Computed values

Within r²SCAN+U, Ca5Mn4O9 in Cm (at 300 K) is found to have a wavenumber below which vibrational modes carry 50% of the heat current of 62 1/cm and a wavenumber below which vibrational modes carry 90% of the heat current of 238 1/cm.